Simulation summary

DFT-r2SCAN run on substitutional Ta at the Ir site of the Σ5 (310)[001] symmetric tilt grain boundary in CsCl-type IrAl, solute swapped for an Ir atom 2.1 Å from the plane of the boundary, one per 0.85 nm² of boundary area (remark: not checked against measurements) finished: E_seg vs. substitutional solute in bulk IrAl (E_seg < 0: segregation favored) = -0.51 eV